Crystal & Symmetry & Case & Theory & Remark & A_iso(¹H) [MHz] & ¹H dipolar hyperfine coupling T (A∥ = a_iso + 2T) [MHz] & Atomic spin population (Voronoi partitioning) [electrons] & s-projected spin magnetization within the atom's PAW sphere [electrons] & Np↑ − Np↓ in the atom's PAW sphere [electrons] \\
\hline
3C-SiC & F-43m & B on C's site next to interstitial H, 3C polytype, charge +1, spin 1/2, about C2v symmetry, nucleus: H with 1 B at 1.18 Å and 2 Si at 1.72 Å, part of the defect, 1.18 Å from the atom with the most spin & DFT-HSE06 & probably depends on the cell's size & -10.5 & -4.75 & 0.011 & -0.003 & 0.001 \\